Task: estimate the r2SCAN+rVV10 result for the (10-10) surface of HfSe [P-6m2].
Answer: specific surface energy 1.8 J/m²

Q: What does HSE06+D3 give for Sb8Se3S9 [P-1]?
A: The cell volume per atom is 24 A^3/atom.

Q: What does r2SCAN meta-GGA give for AgSeCN [R3m]?
A: The modulus of elasticity in shear is 5 GPa and the E is 14 GPa.

Q: What does HSE06 hybrid DFT give for Ga2Sr3O6 [C2/m]?
A: The minimum direct CB1–CB2 splitting near the CBM (HSE06, up to 5 eV) is 2.51 eV.

Task: estimate the r2SCAN meta-GGA result for Ni4Co3Hf2 [C2/m].
Answer: cell volume per atom 13 A^3/atom

Q: What does r2SCAN+rVV10 give for stannite Cu2BeSnSe4 [I-42m]?
A: The elongation of the equilibrium morphology is 1, the flatness of the equilibrium crystal habit is 1.07, the fraction of the Wulff shape covered by the predominant {hkl} family is 34 %, the average surface energy of the equilibrium crystal shape is 0.58 J/m², the formation energy of a 5 nm nanoparticle is -0.369 eV/atom and the sphericity of the Wulff shape is 0.96.

Task: estimate the HSE06 hybrid DFT result for GeTe7S8O32 [P1].
Answer: E_f -1.0 eV/atom

Task: estimate the r2SCANh result for Ag8AlAs7Se16 [P-1].
Answer: magnetization M 0.0 μB/atom

Task: estimate the r2SCAN meta-GGA result for Zr4BN [P2/m].
Answer: magnetization M 0.0 μB/atom

Q: What does r2SCAN meta-GGA give for La3HgO2 [Immm]?
A: The cell volume per atom is 23 A^3/atom.

Task: estimate the HSE06 hybrid DFT result for MgZnSi2P4 [I-4].
Answer: cell volume per atom 20 A^3/atom

Task: estimate the r2SCAN meta-GGA result for the (01-15) surface of Nd2Ru3Pd [R-3m].
Answer: electron work function 3.5 eV